DFT results

vacuum-separated Hf<sub>0.5</sub>Zr<sub>0.5</sub>O<sub>2</sub> (110) slab containing 6 cation planes and constructed from the tetragonal structure (space group P42/nmc), indexed on a 3.6 × 3.6 × 5.2 Å cell, Hf and Zr in alternate planes, with 3 H2O taken up on each face per 26 Å² cell | r²SCAN+rVV10 (remark: not checked against measurements) | surface stress along the cell's 5.06 Å edge (positive if tensile): -0.80 N/m | surface stress perpendicular to the cell's 5.06 Å edge (positive if tensile): 0.21 N/m | magnitude of the shear surface stress along the cell's 5.06 Å edge: 0.00 N/m
free-standing (100) slab of polar orthorhombic (Pca21) ZrO<sub>2</sub> with 6 cation layers, polar axis c, with 1 × (3 O replaced by 2 N) on each face per 26 Å² cell | r²SCAN+rVV10 (remark: not checked against measurements) | surface stress along the cell's 5.06 Å edge (positive if tensile): -4.02 N/m | surface stress perpendicular to the cell's 5.06 Å edge (positive if tensile): -3.12 N/m | magnitude of the shear surface stress along the cell's 5.06 Å edge: 2.72 N/m